Computed values

amorphous Zn40In34Sn26 oxide was studied in r2SCAN+rVV10 (remark: a learned potential made the glass), where its density ρ equals 6.441 g/cc, its Young's modulus equals 115.253 GPa, its mean cation coordination number equals 5.258, its mean bond distance equals 2.084 Å and its formation energy E_f equals -1.709 eV per atom. Within r2SCAN+rVV10, amorphous ZrO2-TiO2-HfO2 (molar ratio 51:39:10) (remark: a learned potential made the glass) is found to have a density ρ of 5.35 g/cc. Within r2SCAN+rVV10, amorphous Se70Te25As5 (remark: a learned potential made the glass) is found to have a density ρ of 4.67 g/cc. amorphous La83Zr17 oxide was studied in r2SCAN+rVV10 (remark: a learned potential made the glass), where its density ρ equals 6.201 g/cc, its Young's modulus equals 89.735 GPa, its mean cation coordination number equals 6.597, its mean bond distance equals 2.418 Å and its formation energy E_f equals -3.686 eV per atom. Within r2SCAN+rVV10, amorphous Al2O3–GeO2–SiO2–SrO (20.5 mol% Al2O3, 37.3 mol% GeO2, 36.1 mol% SiO2, 6 mol% SrO) (remark: a learned potential made the glass) is found to have a density ρ of 3.24 g/cc. Within DFT-r2SCAN, amorphous Fe71B14Cr10Co5 (remark: a learned potential made the glass) is found to have a density ρ of 7.386 g/cc, a mean coordination of 12.42, a mean bond distance of 2.519 Å and a formation energy E_f of 0.112 eV per atom. amorphous Zn77Sn23 oxide was studied in r2SCAN+rVV10 (remark: a learned potential made the glass), where its density ρ equals 5.88 g/cc. amorphous Sn74Zn17Ge9 oxide was studied in r2SCAN+rVV10 (remark: a learned potential made the glass), where its density ρ equals 6.25 g/cc. Within r2SCAN+rVV10, amorphous Al2O3–SiO2–ZrO2 (41.8 mol% Al2O3, 36.9 mol% SiO2, 21.3 mol% ZrO2) (remark: a learned potential made the glass) is found to have a density ρ of 3.354 g/cc, a Young's modulus of 127.378 GPa, a mean cation coordination number of 4.659, a mean bond distance of 1.831 Å and a formation energy E_f of -3.195 eV per atom. amorphous Te54S39Ge7 was studied in r2SCAN+rVV10 (remark: a learned potential made the glass), where its density ρ equals 4.52 g/cc. amorphous ZrO2–Ta2O5–TiO2 (70.7 mol% ZrO2, 22 mol% Ta2O5, 7.3 mol% TiO2) was studied in r2SCAN+rVV10 (remark: a learned potential made the glass), where its density ρ equals 6.35 g/cc. amorphous SiO2-Ta2O5 (molar ratio 96.9:3.1) was studied in a learned potential, where its density ρ equals 2.472 g/cc, its atom density equals 64.597 atoms/nm³ and its mean cation coordination number equals 4.060. amorphous La2O3–SiO2–Y2O3 (44.4 mol% La2O3, 51.9 mol% SiO2, 3.7 mol% Y2O3) was studied in a learned potential, where its density ρ equals 5.106 g/cc, its atom density equals 66.111 atoms/nm³ and its mean cation coordination number equals 6.079. Within r2SCAN+rVV10, amorphous Te40As36Ge24 (remark: a learned potential made the glass) is found to have a density ρ of 5.18 g/cc. Within r2SCAN+rVV10, amorphous Se77Ge23 (remark: a learned potential made the glass) is found to have a density ρ of 4.18 g/cc. Within r2SCAN+rVV10, amorphous S50Sb29Ge21 (remark: a learned potential made the glass) is found to have a density ρ of 4.10 g/cc. amorphous Al68Ba32 oxide was studied in r2SCAN+rVV10 (remark: a learned potential made the glass), where its density ρ equals 3.95 g/cc. Within r2SCAN+rVV10, amorphous In2O3–ZnO–SiO2 (53.8 mol% In2O3, 24.6 mol% ZnO, 21.5 mol% SiO2) (remark: a learned potential made the glass) is found to have a density ρ of 6.106 g/cc, a Young's modulus of 102.404 GPa, a mean cation coordination number of 5.225, a mean bond distance of 2.079 Å and a formation energy E_f of -1.950 eV per atom. Within r2SCAN+rVV10, amorphous Ge26Te50Se24 (remark: a learned potential made the glass) is found to have a density ρ of 5.00 g/cc. Within r2SCAN+rVV10, amorphous Ta2O5–SiO2–HfO2–TiO2 (47.1 mol% Ta2O5, 26.5 mol% SiO2, 17.6 mol% HfO2, 8.8 mol% TiO2) (remark: a learned potential made the glass) is found to have a density ρ of 6.438 g/cc, a Young's modulus of 87.859 GPa, a mean cation coordination number of 5.353, a mean bond distance of 1.925 Å and a formation energy E_f of -3.087 eV per atom. Within r2SCAN+rVV10, amorphous HfO2-Al2O3 (molar ratio 93.6:6.4) (remark: a learned potential made the glass) is found to have a density ρ of 9.084 g/cc, a Young's modulus of 157.495 GPa, a mean cation coordination number of 6.319, a mean bond distance of 2.089 Å and a formation energy E_f of -3.677 eV per atom. Within r2SCAN+rVV10, amorphous SiO2–GeO2–BaO (61 mol% SiO2, 26 mol% GeO2, 13 mol% BaO) (remark: a learned potential made the glass) is found to have a density ρ of 3.250 g/cc, a Young's modulus of 58.106 GPa, a mean cation coordination number of 4.512, a mean bond distance of 1.928 Å and a formation energy E_f of -2.693 eV per atom. Within r2SCAN+rVV10, amorphous ZnO-In2O3-SnO2 (molar ratio 67.5:22.7:9.8) (remark: a learned potential made the glass) is found to have a density ρ of 6.19 g/cc. amorphous Ge31As12Te47Se10 was studied in r2SCAN+rVV10 (remark: a learned potential made the glass), where its density ρ equals 5.17 g/cc.